formula	system	functional	remark	sum of Ni atomic spin populations [electrons]	sum of Si atomic spin populations [electrons]	sum of Zn atomic spin populations [electrons]
silicon (Si)	(Zn_Si–Niᵢ) defect complex, q = 0, S = 1, approx. C3v	PBEsol on HSE06 geometries	the ground state is unsure	0.46	1.38	0.16